According to PBE+rVV10L, Mn$_3$Fe$_2$RuAs$_3$ in No. 38 (remark: doubtful: it includes the strain energy of another functional's geometry) has a formation energy referenced to the P-62m phases of MnFeAs and MnRuAs of 4.873 meV/atom.